Computed values

When C18H8O6Re2 (P2_1/c, No. 14) is calculated with r²SCAN+rVV10, the nearest-neighbour bond length d(H–C) is 1.08 Å, the nearest-neighbour bond length d(C–O) is 1.16 Å, the closest C–C contact distance is 1.21 Å and the nearest-neighbour bond length d(Re–C) is 1.90 Å.
We ran DFT (r2SCAN) on the Cu-Ag compound Cu5Ag2 (C2/m, No. 12) and found that its closest Cu–Cu contact distance is 2.47 Å and its nearest-neighbour bond length d(Cu–Ag) is 2.67 Å.